With HSE06 on r²SCAN+rVV10 geometries, we obtain for tetragonal (P42/nmc) HfO2 with N on 3.12% of the anion sites and F on 3.12% of the anion sites (stress-free, Hf32O60N2F2 cell) (remark: the same calculation in r2SCAN+rVV10 missed its lab check; the tetragonal cell is distorted, and is tetragonal only on average) a ΔE relative to the polar Pca2_1 phase of 60.6 meV per formula unit.
With rev-vdW-DF2, we obtain for atomic bromine adsorbed on ZrAl3(110) (D0_23 structure, Al termination) (A = 1.47 nm²) a work function Φ at 5.4 nm⁻² of 5.06 eV, an average QTAIM (Bader) charge per adsorbate at 5.4 nm⁻² of -0.78 e, a work function Φ at 6.8 nm⁻² of 5.01 eV, an average QTAIM (Bader) charge per adsorbate at 6.8 nm⁻² of -0.77 e, a work function Φ at 8.2 nm⁻² of 4.98 eV and an average QTAIM (Bader) charge per adsorbate at 8.2 nm⁻² of -0.76 e.
Calculations on one excess H₂O, molecular or hydrolysed into two hydroxyls, in a-InGaO (In:Ga = 2:1) (at a site beside a void where it rests at charge 0 as two hydroxyls, with O bonded to Ga at 2.05 Å, In at 2.15 Å, In at 2.35 Å, and O bonded to Ga at 2.10 Å, In at 2.13 Å, In at 2.23 Å, Fermi level at the conduction band minimum, against water vapour) with HSE06 (remark: a learned potential made the glass; not checked against measurements, and a related check on crystals missed; without dispersion; one site in one model) yield a defect formation energy E^f[X^q] for q = 0 of -0.36 eV.
With HSE06 ΔSCF on r²SCAN geometries, we obtain for gallium substituting for silicon paired with phosphorus substituting for silicon in 4H-silicon carbide (4H polytype, charge 0, on the Si site with 4 C at 1.89 to 1.90 Å and the Si site with 4 C at 1.88 to 1.89 Å, atom: C with 1 P at 1.78 Å, 2 Si at 1.88 Å and 1 Ga at 2.03 Å, 1.8 Å from the defect) (remark: such values missed their lab check) a carbon 1s core-electron binding energy minus its value at the same site in the defect-free lattice of 0.23 eV and a C 1s core-level shift with respect to the site-averaged pristine bulk value of 0.26 eV.
Calculations on the reaction Si-Si + CH3OH → Si-OCH3 + H-Si of one molecule with one Si-Si bond in hydrogenated amorphous silicon (a-Si:H) containing 10% hydrogen (H12Si108 supercell) (at the bond with the most stable TS found) with PBE0-D3(BJ) on r²SCAN+rVV10 geometries (remark: barely checked against measurements; a learned potential made the glass; probably about 0.2 eV too low, to judge by coupled cluster on molecules; includes the molecule's move from another atom, where it may react more easily) yield a ΔE‡ relative to the molecule's lowest minimum beside the bond of 1.06 eV.
Calculations on substitutional bismuth paired with interstitial silicon in silicon (energetically preferred configuration in each charge state) with HSE06 yield a ΔEf (q = 0) at a hydrostatic volume change ΔV/V0 = -1.5% of 242 meV, a ΔEf (q = 0) at a hydrostatic volume change ΔV/V0 = +1.5% of -239 meV, a change in defect formation energy at -2% biaxial strain in the (001) plane, most favorable orientation, charge state 0 of -56 meV, a change in defect formation energy at +2% biaxial strain in the (001) plane, most favorable orientation, charge state 0 of -644 meV, a strain-induced shift in formation energy for the lowest-energy defect orientation, uniaxial stress along [110], -1% strain, q = 0 of -14 meV and a strain-induced shift in formation energy for the lowest-energy defect orientation, uniaxial stress along [110], +1% strain, q = 0 of -196 meV.
Calculations on SiMe3(NHSiMe3) adsorbed on bare β-Si3N4(0001) (coverage 0.67 per nm², intact) with r²SCAN+rVV10 (remark: not checked against measurements; the surface is metastable, as it has a lower form; at best metastable, as a reacted form is lower in r2SCAN+rVV10) yield an adsorption energy (negative if bound) of -2.09 eV.
With r²SCAN ΔSCF on HSE06 geometries, we obtain for an N atom (bonded to 3 Si at 1.74 to 1.79 Å; 2.7 Å from the defect's centre; 0.4 Å into the Si from the interface) at an N vacancy with added 2 F (charge 0; spin moment 1 μB; at the interface) in a stack of Si3N4 film on the Si(001) substrate (remark: atoms' shifts narrowly missed their lab check; one small model of the interface; the mean of any spin-split line) a N 1s chemical shift relative to the same atom in the absence of the defect of 0.01 eV.
Calculations on a recoiling As atom in InGaAs2 (CuAu-type ordered zinc blende, 2 Ga + 2 In nearest neighbours, 144-atom supercell, 0 K, PKA ≈3° from [1-1-1] and 66° from the nearest bond, impact parameter 2.3 Å to the As atom 3.7 Å ahead along the path, single trajectory at E_PKA = 10.9 eV) with r²SCAN molecular dynamics yield a primary knock-on atom (PKA) kinetic energy Ek at a simulation time of 7.28 fs of 10.38 eV, a primary knock-on atom (PKA) kinetic energy Ek at a simulation time of 9.45 fs of 10.12 eV, a primary knock-on atom (PKA) kinetic energy Ek at a simulation time of 13.89 fs of 9.55 eV, a primary knock-on atom (PKA) kinetic energy Ek at a simulation time of 18.46 fs of 9.04 eV, a primary knock-on atom (PKA) kinetic energy Ek at a simulation time of 27.96 fs of 8.23 eV and a primary knock-on atom (PKA) kinetic energy Ek at a simulation time of 40.54 fs of 6.89 eV.
Calculations on the band of the rock of CH3 bonded to In and Mo (the higher in wavenumber of 2 such; one mode per cell) at the reacting site after the step InMe3 → InMe2* + Me* on pristine Mo(110) (simulation cell of 1.1 nm²) with rev-vdW-DF2 (remark: not checked against measurements; the product may have lower forms) yield an IR intensity per cell with the field normal to the surface of 0.0 km/mol.
Calculations on a Ga atom (bonded to 5 O; 1.62 Å from the defect) at an O vacancy (charge +2; the missing O was bonded to 3 Ga; nearest metals Ga at 1.6 Å, Ga at 2.1 Å, Ga at 2.2 Å, Ga at 3.1 Å and Ga at 3.3 Å) in Ga2O3 (amorphous) with r²SCAN (remark: not checked against measurements; a learned potential made the glass; includes a lasting rearrangement of the glass; without the cell's charged background, about 0.2 eV higher per unit of positive charge; with the core hole its sign may differ) yield a Ga 1s binding energy shift in the initial-state approximation, relative to the Ga mean in the pristine film of 0.00 eV and an initial-state Ga 1s core-level binding energy shift relative to the same atom in the defect-free structure of 0.37 eV.
With PBE0-D3(BJ)/SMD//B3LYP-D4, we obtain for the NH3-promoted aqueous-phase hydrolysis of the Ge-Si linkage in the GeH3-SiH3 cluster representing SiGe (3 additional explicit water molecules, 1 M etchant, direct pathway without adduct formation) (remark: this method missed its lab check) a Gibbs energy change ΔG for forming the prereaction complex from the separated reactants at 25 °C of 26.5 kJ/mol, a relative free energy of the post-cleavage intermediate carrying a new group on its center (25 °C, sum of isolated reactants set to zero) of 132.7 kJ/mol, a G_rel of the 2nd TS (H transfer, 25 °C, reference: reactants at infinite separation) of 137.2 kJ/mol and a Gibbs free energy change from the separated reactants to the product complex at 25 °C of 36.7 kJ/mol.